Within the Wannier-Mott model (on r2SCAN's masses and permittivity), Al₃AsP₂ (Cmc2₁) is found to have a computed binding energy of the exciton that the optical gap counts of 0.05 eV.